Q: What does LDA give for trigonal Co₂PdSi₆(101̄1) surface (space group P3̄m1) (12.4 Å thick layer)?
A: The work function is 5.08 eV.

Task: estimate the r2SCAN result for tetragonal AlCuNi(110) surface (space group I4mm) (8.2 Å thick layer).
Answer: work function 4.90 eV